DFT-PBE predicts that Cd2ZnTe3 (Cm) (+0.5% uniaxial strain parallel to [001]) has a longest Zn–X distance (X = first-shell neighbor) of 2.744 Å and a mean lateral strain ε_lat of -0.155 %.
r²SCAN+D3(BJ) predicts that CdZnCl2Br2 (Cm) (+3% biaxial strain in the (100) plane) has a longest Zn–X distance (X = first-shell neighbor) of 2.660 Å and an out-of-plane strain ε⊥ for the (100) orientation of -2.363 %.
DFT-PBEsol gives CdMnZnS3 (Imm2) (biaxially strained by -1.5% in the (001) plane) a longest Zn–X distance (X = first-shell neighbor) of 2.329 Å and an out-of-plane strain ε⊥ for the (001) orientation of 1.970 %.
DFT-PBEsol predicts that MgZn3O4 (Cm) (under 7.5 GPa) has a longest Zn–X distance (X = first-shell neighbor) of 1.962 Å and a relative volume change of -4.745 %.